Nb2WReS8 [Pm, monoclinic] / r2SCAN+rVV10 / density of states within about 0.4 eV of the Fermi level: 0.258 states/eV per atom / energy relative to the Pmm2 order with 0% unlike pairs: -106.8 meV/atom
Ba2TlNbO6 [R-3] / DFT-PBEsol / energy of formation: -2.44 eV/atom
FeIrPt6 [I4/mmm, tetragonal] / rMS-RPBEl / net moment: 0.58 μB/atom
C2Cl4N3P [Cmcm, orthorhombic], P = 6 GPa / evGW0@PBEsol / theoretical band gap: 5.50 eV
Sn2TeO5 [P-421c] / DFT-PBEsol / elastic Debye temperature: 218.1 K
Pb3SnS4 [C2/c, monoclinic], uniaxial strain ∥ [001]: -1.5% / DFT-HSE06 / volume: 25.9 Å³/atom
Hf3Zr3PtPd [R3] / PET-OMat-S (machine-learned potential) / elastic constant C44: 49.47 GPa / Poisson's ratio (Hill average): 0.385 / longitudinal speed of sound in a polycrystal: 3.757 km/s / transverse speed of sound in a polycrystal: 1.627 km/s / elastic Debye temperature: 201.1 K
YLu2Sc3Pd6 [Immm, orthorhombic], uniaxially strained by +1% along [001], zero transverse strain / BEEF-vdW / density of states within about 0.4 eV of the Fermi level: 0.701 states/eV per atom
Zr2MnCu [Immm] / SG4 / density of states within about 0.4 eV of the Fermi level: 0.886 states/eV per atom
C4H6P10 [P2_1/c, monoclinic] / HSE06+D3(BJ) (remark: doubtful: it includes the strain energy of another functional's geometry) / energy of formation: 0.35 eV/atom
Mg2Cu2BiSb [P-4m2] / DFT-PBEsol / bulk modulus: 69 GPa
Sc2FeVO6 [R3] / DFT-PBEsol (remark: doubtful) / energy of formation: -2.71 eV/atom
MgCd3SSe3 [P3m1, trigonal] / DFT-PBEsol / lowest optical phonon at the zone centre (negative if imaginary): 27.12 cm⁻¹
Ir3Au [I4/mmm] / DFT-PBEsol / volume: 14.7 Å³/atom
CoAu5Al2Bi2 [P3m1, trigonal] / WC / theoretical band gap: 0.00 eV
NaGdRuH6 [F-43m, cubic] / SevenNet-0 (machine-learned potential) / bulk modulus: 68 GPa